Computed values

Task: estimate the LAK on r²SCAN geometries result for an In atom (bonded to 6 O; 2.59 Å from the defect) at an O vacancy holding two H (charge +2; as one H on metal and a hydroxyl; the missing O was bonded to 2 In and 2 Zn; nearest metals Zn at 1.7 Å, Zn at 1.9 Å, In at 2.9 Å, In at 3.4 Å and Ga at 3.5 Å) in amorphous InGaZnO4 (cooled at 270 K/ps) (remark: such values missed their lab check, which had only other elements; a learned potential made the glass; includes a lasting rearrangement of the glass).
Answer: quadrupole coupling constant C_Q of ¹¹⁵In -109 MHz